At the r2SCAN meta-GGA level, LaYNi2 [Amm2] shows a number of electrons in occupied 5d states per La atom of 2.5, a centroid of the occupied La 5d PDOS (EF = 0) of -2.07 eV, a number of electrons in occupied 4f states per La atom of 0.2, a centroid of the occupied La 4f PDOS (EF = 0) of -1.52 eV, a number of electrons in occupied 4d states per Y atom of 2.0 and a centroid of the occupied Y 4d PDOS (EF = 0) of -1.92 eV.
At the HSE06 hybrid DFT level, SrGe2F6 [C2/m] shows a theoretical electronic band gap of 4.98 eV.
At the r²SCAN+rVV10 level, Rb5Te2I2 [Cmce] shows a magnetization M of 0.11 μB per atom.
According to r2SCAN meta-GGA, Ba2Pd3In6 [P-62m] has a rigidity modulus of 18.7 GPa, a Young's modulus of 50.4 GPa, a Poisson's ratio σ of 0.35, a density of 7.39 g cm⁻³, a hydrostatic bulk modulus of 55.4 GPa and an elastic anisotropy index Aᵁ of 0.15.
According to r2SCAN meta-GGA, La2Pd4Ge3Sb [P-4m2] has a rigidity modulus of 28.8 GPa, a Young's modulus of 79.4 GPa, a Poisson's ratio σ of 0.38, a density of 8.50 g cm⁻³, a hydrostatic bulk modulus of 109 GPa and an elastic anisotropy index Aᵁ of 0.26.
According to r2SCAN meta-GGA, NdFe2Ge2 [I4/mmm] has a mean imaginary dielectric constant ε₂ due to interband transitions at wavelengths of 800 to 2500 nm of 26.
At the r2SCAN meta-GGA level, AgAu2Zn2 [P4/mbm] shows a theoretical electronic band gap of 0.00 eV.
At the r2SCAN meta-GGA level, ZrAgGaAl [Pmmm] shows a reflectivity for light of wavelength 450 nm of 51 %, a reflectivity for light of wavelength 550 nm of 48 %, a reflectivity for light of wavelength 633 nm of 46 % and a reflectivity for light of wavelength 650 nm of 46 %.
At the r2SCAN meta-GGA level, Nb13Au3 [Amm2] shows a DOS at EF with SOC of 0.75 per eV per atom.
According to r2SCAN meta-GGA, silver sulfide [Cmcm] has an E_hull of 0.0 meV atom⁻¹, a cohesive energy Ec of 3.02 eV atom⁻¹ and a density of 6.73 g cm⁻³. Experimentally, Ag2S (P21/c) has a cohesive energy of 3.03 eV per atom (heats of formation). Experimentally, Ag2S (acanthite, P21/c) has a density of 7.2 g/cm³.
According to r²SCAN+rVV10, KAuZrSe3 [P2_1/m] has a number of electrons in occupied 3p states per K atom of 6.0, a DOS-weighted average of E − E_VBM over occupied K 3p states of -14.13 eV, a number of electrons in occupied 5d states per Au atom of 9.6, a DOS-weighted average of E − E_VBM over occupied Au 5d states of -4.35 eV, a number of electrons in occupied 4d states per Zr atom of 2.7 and a number of electrons in occupied 4p states per Se atom of 4.7.
At the r²SCAN+rVV10 level, LaRhSb [P6_3/mmc] shows a La 5d projected DOS at the Fermi level (states/eV per La atom) of 0.62, a La 4f projected DOS at the Fermi level (states/eV per La atom) of 0.12, a Rh 4d projected DOS at the Fermi level (states/eV per Rh atom) of 1.50, a Sb 5s projected DOS at the Fermi level (states/eV per Sb atom) of 0.018 and a Sb 5p projected DOS at the Fermi level (states/eV per Sb atom) of 0.98.
At the r2SCAN meta-GGA level, Sr2Au4Ge3Bi [P-4m2] shows a number of electrons in occupied 5d states per Au atom of 9.7, a centroid of the occupied Au 5d PDOS (EF = 0) of -4.92 eV, a number of electrons in occupied 4s states per Ge atom of 1.7, a centroid of the occupied Ge 4s PDOS (EF = 0) of -8.41 eV, a number of electrons in occupied 4p states per Ge atom of 3.2 and a centroid of the occupied Ge 4p PDOS (EF = 0) of -3.11 eV.
At the r2SCAN meta-GGA level, Li2EuGeO2S2 [C2] shows a number of electrons in occupied 4p states per Ge atom of 1.2, a DOS-weighted average of E − E_VBM over occupied Ge 4p states of -6.73 eV, a number of electrons in occupied 2p states per O atom of 5.1, a DOS-weighted average of E − E_VBM over occupied O 2p states of -5.63 eV, a number of electrons in occupied 3p states per S atom of 4.7 and a DOS-weighted average of E − E_VBM over occupied S 3p states of -4.47 eV.
At the r2SCAN meta-GGA level, Ti3Co2Ga [P4/mmm] shows a number of electrons in occupied 3d states per Ti atom of 3.0, a centroid of the occupied Ti 3d PDOS (EF = 0) of -2.09 eV, a number of electrons in occupied 3d states per Co atom of 7.7, a centroid of the occupied Co 3d PDOS (EF = 0) of -2.69 eV, a number of electrons in occupied 4s states per Ga atom of 1.2 and a centroid of the occupied Ga 4s PDOS (EF = 0) of -7.18 eV.
At the r²SCAN shifted to the HSE06 gap level, RbAcHgO3 [P2_1/m] shows a long-wavelength refractive index of 1.86, a high-frequency relative permittivity of 3.45, a refractive index n (λ = 589 nm) of 1.90, a birefringence Δn at long wavelengths of 0.242, a birefringence at 589 nm of 0.274 and an Abbe value of 25.
At the r²SCAN+rVV10 level, Tl2HfSb2O6 [C2/m] shows an E_hull of 88 meV atom⁻¹, a cohesive energy Ec of 4.95 eV atom⁻¹, a density of 8.05 g cm⁻³ and a heat of formation with spin-orbit effects included of -1.822 eV atom⁻¹.
At the r2SCAN meta-GGA level, Ca2Mg3Zn4 [Cmce] shows a Ca 3d projected DOS at the Fermi level (states/eV per Ca atom) of 0.61 and a Zn 3d projected DOS at the Fermi level (states/eV per Zn atom) of 0.005.
At the r2SCAN meta-GGA level, RbCdPdF6 [Imma] shows a valence-band separation Ev1 − Ev2 within the VBM spin channel of 0.00 eV.
At the r²SCAN+rVV10 level, NaYSn2Br8 [P2/m] shows a theoretical electronic band gap of 2.87 eV.
According to r2SCAN meta-GGA, Ti4Cu2N [Fd-3m] has a minimum titanium–nitrogen bond distance d_min of 2.11 Å and a minimum titanium–copper bond distance d_min of 2.47 Å.
According to r2SCAN meta-GGA, Pt3Cu7 [C2/m] has an E_form of -0.15 eV atom⁻¹.
At the r²SCAN+U level, BaYPuO6 [P-31c] shows an atomic volume of 17.6 Å³/atom.
At the r²SCAN+rVV10 level, C11H8ClN5O7 [P-1] shows an E_form of -0.17 eV atom⁻¹.